First-principles data

Task: estimate the RPBE on r²SCAN geometries result for vacancy-mediated migration of cobalt in Hf (#194) (on Hf's site, paired with a vacancy of Hf) (remark: not checked against measurements; a lower path may be missing; may be too low, as another hop didn't converge).
Answer: E_m in the (001) plane 0.75 eV and E_saddle,max (solute hops) − E_min (solute–vacancy pair) 0.75 eV

Q: What does HSE06 give for diffusion of the O vacancy in bulk corundum Al2O3 (charge 0) (remark: not checked against measurements; not relaxed in its magnetic state)?
A: The migration activation energy is 4.75 eV.